Computed values

Formula & Symmetry & Case & Functional & Remark & Theoretical smallest direct gap [eV] \\
\hline
TaNbP2 & Imm2 & +3% biaxial strain in the (001) plane, other dimensions held & HSE06 & doubtful: the step to a band edge, which was taken from another method's bands, may not hold here & 0.174 \\